{"compound": "CeHf2N4", "space_group": "Cmcm, No. 63", "method": "r2SCAN", "absorption cross section per unit volume of a small sphere in water from 400 to 700 nm [μm²/μm³]": 14, "absorption cross section per unit volume of a small sphere in water from 700 to 1350 nm [μm²/μm³]": 1.9}